Computed values

ordered PbSr0.5Ca0.5Se2 [P2/m] by DFT (LDA) (remark: doubtful: it includes the strain energy of another functional's geometry) → formation energy per atom -1.26 eV atom⁻¹
CdZn5SSe5 [P3m1] by DFT (PBEsol) → formation energy per atom -0.66 eV atom⁻¹
Ge3Se2Te [P2/m] by DFT (r2SCAN) → formation energy per atom -0.07 eV atom⁻¹
CaMg2Hf9P3 [P-3m1] by SCAN (remark: doubtful: it includes the strain energy of another functional's geometry) → formation energy per atom -0.19 eV atom⁻¹
Cs2AlInC4O12 [P-1] by DFT (PBEsol) → formation energy per atom -1.84 eV atom⁻¹
TiPt2Se3Te3 [P3m1] by rev-vdW-DF2 (remark: doubtful: it includes the strain energy of another functional's geometry) → formation energy per atom -0.46 eV atom⁻¹
NaCdF3 [Pm-3m] by DFT (PBEsol) → formation energy per atom -2.23 eV atom⁻¹
Cd5HgSe4Te2 [P3m1] by DFT (PBEsol) → formation energy per atom -0.42 eV atom⁻¹